Calculated properties

Formula	Functional	Remark	Activation barrier from reactants adsorbed at infinite separation [eV]
the reaction Al(CH3)2* + MoOF4* → Al(CH3)2F* + MoOF3* on Mo(110)	optB88-vdW//rev-vdW-DF2	the same calculation in rev-vdW-DF2 missed its lab check; only an estimate, as no saddle converged	0.10
CH3C(C)CHC(CH3)CHO* + O* → CH3C(C)CHC(CH3)CO* + OH* step on the (0001) surface of Ru	rev-vdW-DF2	this method missed its lab check; a lower path, on which other bonds change too, may exist	1.56